Computed values

A two-dimensional (2D) nanosheet of WSeS (uniaxial strain of +0.75% parallel to the shortest primitive vector) was studied in HSE06@PBE (remark: doubtful), where its IP equals 5.42 eV. Within HSE03, ordered Si0.75Sn0.25 (P-4m2) is found to have a calculated band gap of 0.62 eV. Sr2TiRuO6 (P4/mmm) (P = 4.5 GPa) was studied in AM05, where its calculated band gap equals 0.00 eV. Pb6SnTe7 (R-3) was studied in GGA-PBE, where its incompressibility equals 39 GPa. Ba4BiAs (Cmcm) ((100)-plane biaxial strain: +0.75%) was studied in WC, where its mean atomic volume equals 39.8 Å³ per atom. Sr3V2O8 (R-3m) was studied in GGA-PBEsol (remark: doubtful), where its hole effective mass m_h* harmonically averaged over directions equals 2.016 m_0. MoRu2Ni (P-6m2) was studied in PET-OMat-S (machine-learned potential), where its lowest zone-center optical phonon frequency (negative if imaginary) equals 104.4 cm^-1. Within GGA-PBE, Mg3Cu3As4 (P-43m) (+3% biaxial strain parallel to (001), zero out-of-plane strain) is found to have a mean nearest-neighbour distance of 2.575 Å, a shortest Mg–neighbor distance in the first coordination shell of 2.737 Å and a maximum first-shell bond length around magnesium of 3.034 Å.